DFT results

At the HSE06 hybrid DFT level, Y2ScInN4 [Fmmm] shows an energy relative to the ordered Pmmm structure of -21.81 meV per atom. According to r²SCAN-L, monoclinic lead cadmium tin selenide PbCd2SnSe4 [C2] (remark: doubtful: it includes the strain energy of another functional's geometry) has an energy relative to the ordered Pmmm structure of -25.62 meV per atom. At the DFT-LDA level, orthorhombic intermetallic VPdPt [Fddd] (remark: doubtful: it includes the strain energy of another functional's geometry) shows an energy relative to the ordered Pmmm structure of -9.043 meV per atom. According to GGA-PBEsol, monoclinic Pb4SSeTe2 [C2] (remark: doubtful: the cells may differ in a second way, such as a distortion that only some of them made, so their differences needn't come from the stated change) has an energy relative to the ordered Pmmm structure of -24.12 meV per atom. According to HSE06 hybrid DFT, VZnHgGa [I4/mmm] (remark: doubtful: it includes the strain energy of another functional's geometry) has an energy relative to the ordered Pmmm structure of 9.360 meV per atom. At the MACE-MPA-0 (machine-learned potential) level, orthorhombic intermetallic Ta5Nb5Mn2 [Pmm2] (Pmm2 configuration, 41% heteroatomic pairs) shows an energy relative to the ordered Pmmm structure of 0.750 meV per atom.